Compound; Symmetry; Case; Theory; Remark; Result
amorphous multicomponent oxide with In, Ga and Zn cations in a mole ratio of 1:1:2; -; "Zn atom (bonded to 3 O; to 4 O without the defect; 1.72 Å from the defect) (the higher in coupling of 2 such) at an O vacancy (charge 0; the missing O was bonded to 1 Ga and 3 Zn; nearest metals Ga at 1.4 Å, Zn at 1.7 Å, Zn at 1.7 Å, Zn at 2.3 Å and Zn at 3.3 Å)"; r2SCAN meta-GGA; "such values missed their lab check; a learned potential made the glass"; "⁶⁷Zn quadrupole coupling constant (C_Q) 25.5 MHz; η (EFG) 0.32"
F adsorbed on clean GaAs(110), coverage 13.3 nm⁻²; -; removal of one surface atom as AsF3(g), surface unit cell of 1.35 nm²; rev-vdW-DF2//r²SCAN+rVV10; "not checked against measurements; a rebuilt layer, which a real surface needn't reach; an upper bound"; removal energy of the most easily removed site found, with surface species providing any ligands 2.78 eV
PtAl2; Fm-3m; free-standing 1.88 nm thick (110) film, 9 atomic layers, 300 K, current along [001]; PBEsol on rescaled r²SCAN geometries; not checked against measurements; "ballistic conductance per unit width at E − E_F = -0.2 eV 18.6 G₀/nm; ballistic conductance per unit width at E − E_F = -0.1 eV 18.1 G₀/nm; ballistic conductance per unit width at E − E_F = +0.1 eV 17.0 G₀/nm; ballistic conductance per unit width at E − E_F = +0.2 eV 16.9 G₀/nm"
gaseous SnMe2Br; -; name: bromodimethyltin; binary-encounter-Bethe (BEB) theory on G0W0 levels//ωB97X-D3(BJ); not checked against measurements; "Maxwellian EII rate coefficient at kT_e = 2 eV 7.2e-16 m³/s; Maxwellian EII rate coefficient at kT_e = 3 eV 5e-15 m³/s; Maxwellian EII rate coefficient at kT_e = 5 eV 2.8e-14 m³/s; Maxwellian EII rate coefficient at kT_e = 10 eV 1.3e-13 m³/s"
AlSb; F-43m; interstitial H, charge +1, no free-carrier scattering, 1e20 defects/cm³; r²SCAN + T-matrix and Boltzmann transport; "this method missed its lab check on dopants that give free carriers; the defect's scattering is probably a little low; rough, as an atom is too loosely held to be harmonic"; "mean phonon-defect scattering rate τ⁻¹ at 0.5 THz from the force-constant perturbation V_K alone 0.020 ns⁻¹; mean phonon-defect scattering rate τ⁻¹ at 1 THz from the force-constant perturbation V_K alone 0.46 ns⁻¹; mean phonon-defect scattering rate τ⁻¹ at 1.5 THz from the force-constant perturbation V_K alone 32 ns⁻¹; mean phonon-defect scattering rate τ⁻¹ at 2 THz from the force-constant perturbation V_K alone 38 ns⁻¹; mean phonon-defect scattering rate τ⁻¹ at 3 THz from the force-constant perturbation V_K alone 16 ns⁻¹"
H-terminated Ge(100)-(2×1) (one H per dimer atom); -; "C atom (in C6H18N3Zr; bonded to 3 H and N; one of 6 alike) of the adsorbed product of the step Ge-H* + Zr(NMe2)4 → Ge-Zr(NMe2)3* + HNMe2, surface coverage 0.78 nm⁻²"; r²SCAN ΔSCF on r²SCAN+rVV10 geometries; "its lab check passed, but had no case like this; the product may have lower forms"; C 1s BE (vs. E_vac of the adsorbate-free surface, one-point calibration to experiment) 290.95 eV
decomposition of SiHCl3* to SiCl3* + H* over silicon-terminated Mo3Si(110) with preadsorbed chlorine (8.9 atoms/nm²); -; 1.35 nm² surface supercell; RPBE//rev-vdW-DF2; "the layer rearranges into a higher form than its reference, and a lower one may exist; DFT didn't follow the whole path; the reactant is unbound in this method, so this means little"; activation barrier relative to the adsorbed reactant 4.32 eV
hydroxylated monoclinic ZrO2(-111), with 4.5 bridging OH per nm²; -; "C atom (bonded to H and 2 C; one of 4 alike) of intact adsorbed benzotriazole, coverage 0.75 per nm²"; HSE06 ΔSCF on r²SCAN+rVV10 geometries; "its lab check passed, but had no case like this; at best metastable, as a reacted form is lower; a bond of the surface opens"; C 1s BE (vs. E_vac of the adsorbate-free surface, one-point calibration to experiment) 290.09 eV
initially adsorbate-free W(110) slab with Cl added at an areal density of 4.7 nm⁻²; -; recoil ejection of WCl2 from the surface, kick along the outward normal to the group WCl2 as a whole with ligands that it shared with its neighbours, which has 10 W-W and 4 Cl-W bonds to the surface and whose W lies 1.83 Å below the highest atom, 0.85 nm² cell at 0 K; r²SCAN molecular dynamics; not checked against measurements; estimated outward kinetic energy of the ejected WCl2 after a recoil of 17.45 eV 5.72 eV
reaction TaCp2(NH)* → TaCp2N* + H* on N-terminated ε-TaN(10-11); -; -; harmonic transition-state theory on RPBE//rev-vdW-DF2; -; "log10 of the forward rate coefficient in s⁻¹ at 200 °C 0.3; log10 of the forward rate coefficient in s⁻¹ at 300 °C 2.6; log10 of the forward rate coefficient in s⁻¹ at 400 °C 4.2"
Ta(NMe2)5 adsorbed on bare In0.5Ga0.5As(110); -; not dissociated, surface concentration 0.51E14 cm-2; r²SCAN+rVV10; the alloy is an ordered stand-in; "adsorption-induced deformation energy of the surface 0.25 eV; E_def(adsorbate) 1.58 eV; ΔE_int of the deformed adsorbate and slab -3.15 eV; nonlocal dispersion contribution to the adsorption energy -0.89 eV"
the aqueous oxidation of the Si-Si bond of SiH3-SiH3 (a cluster model of silicon) by HO2⁻; -; 6 further explicit waters, etchant at 1 mol/L, an alternative to the lowest path found, multistep oxidation; r²SCAN-D4/SMD//B3LYP-D4; this method missed its lab check; Gibbs free energy barrier at 25 °C (largest rise from the reactants or any preceding minimum) 39.3 kJ mol⁻¹
Y-doped InP (F-43m, 6.1×10²⁰ cm⁻³, 3.12% of In sites substituted); -; periodic doping, neutral charge state, lattice vectors held at pristine r2SCAN+rVV10 values, SOC off; r2SCAN meta-GGA; not checked against measurements; "CB velocity ratio (doped/undoped, corrected for zone folding, at the E_F expected for 1 e⁻ per dopant) 0.93; unfolded CB spectral weight at E_F assuming 1 e⁻ per dopant 91 %; projection of the conduction band onto Y atoms at the Fermi energy for one electron per dopant atom 2.8 %; wavefunction weight of the undoped conduction band on the replaced atom, at the nominal Fermi level for one electron per impurity atom 1.9 %"
bare Cu(100); -; "surface Cu atom (bonded to 8 Cu, and to O of the adsorbate; level with the adsorbate-free surface's top heavy atom; one of 4 alike) beside intact adsorbed Mo(CO)6, coverage 0.99 per nm²"; RPBE ΔSCF on r²SCAN+rVV10 geometries; "its lab check passed, but had no case like this; at best metastable, as a reacted form is lower"; "Cu 2p3/2 core-level binding energy relative to E_F (calibrated against one experimental peak) 932.49 eV; ΔBE(Cu 2p3/2) vs. the substrate peak -0.32 eV"
an N vacancy near the interface of SiO2 on Si3N4 (model 2); -; 4.9 Å into the amorphous Si3N4 from interface 2, at a site bonded to 3 Si; HSE06 hybrid DFT; "one site in one model; its rebonding leaves an atom further out short of a bond"; "integrated spin density in charge state +3 0.00 Bohr magnetons; shortest Si-Si distance across the vacancy in charge state +3 2.90 Å"
Al(CH3CH(CH2)CH3)3 adsorbed on Al-terminated RuAl(100) precovered with 1.9 (EtCp) per nm²; -; 1.61 nm² surface supercell; r²SCAN+rVV10//rev-vdW-DF2; "the same calculation in rev-vdW-DF2 missed its lab check on clean surfaces; the layer rearranges into a lower form than its reference; it binds differently on the clean surface"; coverage-induced change in adsorption energy from the clean surface (positive if weaker) 0.81 eV
α-cristobalite SiO2(101) surface with 4.9 single silanol groups per nm²; -; "band of the Hf-O stretch of OH bonded to Hf (mixed with the bend of OH bonded to Hf; the higher in wavenumber of 2 such; one mode per cell) at the reacting site before the step Hf-O-H* + ZrCl4 → Hf-O-ZrCl3* + HCl (earlier: HfCl4 binds at O-H and loses Cl as HCl, then H2O replaces the grafted group's Cl with OH, releasing HCl (three times)), 1.6 nm² supercell"; r²SCAN+rVV10; "such values missed their lab check in r2SCAN+rVV10; less sure, as it couples to atoms that were held"; ω_harm 616 cm^-1
amorphous multicomponent oxide with In, Ga and Zn cations in a mole ratio of 10:1:1; -; "O atom (bonded to 2 In and 1 Zn; 3.16 Å from the defect) at interstitial H (charge -1; as H on metal; nearest metals In at 1.7 Å, Zn at 2.2 Å, Ga at 3.0 Å, In at 3.1 Å and In at 3.5 Å)"; r2SCAN meta-GGA; "such values missed their lab check; a learned potential made the glass; usually not the lowest form at this charge; includes a lasting rearrangement of the glass"; "¹⁷O QCC (C_Q) 4.69 MHz; η (EFG) 0.49"
the reaction Ni(dmap)2* → Ni(dmap)* + dmap* on Al/Ni-terminated NiAl(110) precovered with 11.0 H per nm²; -; 1.64 nm² cell, dmap: 1-dimethylamino-2-propoxide; r²SCAN+rVV10//rev-vdW-DF2; "the same calculation in rev-vdW-DF2 missed its lab check on clean surfaces' barriers; the barrier may be far too high, as the path may not begin at the reactant's lowest pose; the saddle has no imaginary mode on a rigid slab; the surface itself rearranges; a lower path may have been missed; DFT didn't follow the whole path"; activation barrier relative to the adsorbed reactant 1.22 eV
wurtzite AlN; P63mc; Ca on Al's site next to Ca on Al's site, charge +1, spin 3/2, about C1 symmetry, nucleus: Ca with 5 N at 2.16 to 2.73 Å, part of the defect, 2.28 Å from the atom with the most spin; HSE06 hybrid DFT; "the ground state is unsure; the isotropic part lacks core polarization"; "⁴³Ca principal hyperfine constant A_1 (smallest in magnitude) -3.68 MHz; ⁴³Ca hyperfine tensor eigenvalue of intermediate absolute value -6.05 MHz; Ca-43 hyperfine principal value with the largest modulus -12.7 MHz"
gas-phase dissociative electron attachment e⁻ + Ti(tBu)(OMe)3 → Ti(tBu)(OMe)2 + OCH3⁻; -; -; PBE0-D3(BJ)//ωB97X-D3(BJ); not checked against measurements; minimum energy thermochemically required for the reaction at 0 K 2.91 eV
cubic indium oxide; -; substitutional sodium on the indium site, C2 site of the In sublattice, net charge -2, 1x10^20 defects per cm^3, ignoring scattering by free electrons and holes; PBEsol (partly with r²SCAN force constants) + T-matrix and Boltzmann transport; "the same calculation in r2SCAN missed its lab check on dopants that give free carriers; the defect's scattering is probably a little low; the change in the bonds probably reaches beyond the atoms calculated"; "mean phonon relaxation rate due to defect scattering at 0.5 THz 0.030 ns⁻¹; mean phonon relaxation rate due to defect scattering at 1 THz 0.43 ns⁻¹; mean phonon relaxation rate due to defect scattering at 1.5 THz 2.0 ns⁻¹; mean phonon relaxation rate due to defect scattering at 2 THz 6.2 ns⁻¹; mean phonon relaxation rate due to defect scattering at 3 THz 27 ns⁻¹; mean phonon relaxation rate due to defect scattering at 4 THz 59 ns⁻¹"
bare (010)-oriented β-Ga2O3 surface; -; "Al atom (in C4H10Al; bonded to 2 C, and to 2 O of the surface) of reacted AlEt3 (split into C4H10Al (on Ga and O) and C2H5 (on Ga)), surface coverage 0.73 nm⁻²"; PBEsol ΔSCF on r²SCAN+rVV10 geometries; "its lab check passed, but had no case like this; the surface is metastable, as it has a lower form; its calibration, in a metal, may not carry over; other products may be lower"; Al 2p3/2 BE (vs. E_vac of the adsorbate-free surface, one-point calibration to experiment) 79.75 eV
amorphous Ga-Zn oxide (Ga:Zn = 1:5); -; "Ga atom (bonded to 4 O; 3.31 Å from the defect) at interstitial H (charge -1; as H on metal; nearest metals Zn at 1.6 Å, Zn at 1.8 Å, Zn at 3.1 Å, Zn at 3.2 Å and Ga at 3.3 Å)"; r2SCAN meta-GGA; "such values missed their lab check; a learned potential made the glass; usually not the lowest form at this charge; the sign means little, as η is near 1"; "⁷¹Ga quadrupole coupling constant (C_Q) 18.9 MHz; η (EFG) 0.94"
Ru(Me-amd)2(CO)2 adsorbed on Ru(10-15) precovered with 5.9 NH per nm²; -; 1.69 nm² cell, Me-amd: N,N'-dimethylacetamidinate; optB88-vdW//rev-vdW-DF2; "the same calculation in rev-vdW-DF2 missed its lab check on clean surfaces; the layer rearranges into a higher form than its reference, and a lower one may exist; the search may have missed a lower arrangement of the layer"; surface binding energy of the adsorbate, E_b (negative if bound) -2.84 eV
one N2 molecule on free-standing monolayer h-BN with a ten-atom, two-ring pore whose 8 edge atoms are each terminated by one H; -; the relaxed defect's two sides differ, and one is called the upper, in its physisorption well on the upper side on the way in; HSE06-D3(BJ) on r²SCAN+rVV10 geometries; -; theoretical HOMO–LUMO gap at the Γ point in a periodic sheet of 94 atoms 5.34 eV
reaction Si2H6* → 2 SiH3* on Ni/Si-terminated NiSi(111) precovered with 1.9 (Cp) per nm²; -; 1.54 nm² surface supercell; r²SCAN+rVV10//rev-vdW-DF2; "the same calculation in rev-vdW-DF2 missed its lab check on clean surfaces' barriers; only an estimate, as no saddle converged; it binds differently on the clean surface; the clean surface's cell may differ in width"; change in apparent activation energy relative to the clean surface, both measured from the gas phase -0.04 eV
reaction Ti(N(CH3)2)4(g) + 6 Al(CH3)2Cl(g) + 5/2 H2(g) → Al3Ti(s) + 3 Al(CH3)Cl2(g) + 4 CH3NCH2(g) + 9 CH4(g); -; -; ωB97M(2) with measured sublimation enthalpies and rev-vdW-DF2's formation energy of the solid; the same calculation in ωB97M-V missed its lab check; ΔH(298 K) of reaction -0.46 eV
Si(100)-(2×1), with one H on each dimer atom; -; "O atom (in C5H6F3O2; bonded to H and C; donating an H bond to O) of reacted trifluoroacetylacetone (enol) (turned into C5H6F3O2 (with H from the slab, on Si)), coverage 0.85 per nm²"; HSE06 ΔSCF on r²SCAN+rVV10 geometries; "not checked against measurements; other products may be lower"; core-level O 1s binding-energy shift (relative to O bonded to H and C in gaseous Htfac) -1.97 eV
a-InGaZnO4 at a low density of 5.53 g/cm³; -; "Zn atom (bonded to 5 O; 2.41 Å from the defect) at interstitial H (charge +1; as a hydroxyl; nearest metals Zn at 2.4 Å, Ga at 2.7 Å, Zn at 2.8 Å, Ga at 2.8 Å and Zn at 2.9 Å)"; LAK on r²SCAN geometries; "such values missed their lab check; a learned potential made the glass"; ⁶⁷Zn quadrupole coupling constant (C_Q) -25.6 MHz
PZT 50/50; R3m, No. 160; gold interstitial; HSE06 hybrid DFT; "a lower state may be missing; spin-orbit coupling matters here, and is left out; less sure for a partly filled d or f shell; the host's gap is unsure; this method missed its lab check"; "(3+/+) defect level above the top of the valence band 1.67 eV; (3+/+) defect level below the bottom of the conduction band 2.25 eV; (+/-) defect level above the top of the valence band 2.82 eV; (+/-) defect level below the bottom of the conduction band 1.10 eV"
diffusion of the pair of substitutional Al and a vacancy on Si sites along the (113) twin boundary in C54 TiSi2; -; a, b, c in order of increasing length; DFT (PBEsol); not checked against measurements; defect formation energy at the boundary minus that of the same defect in bulk TiSi2 -2.61 eV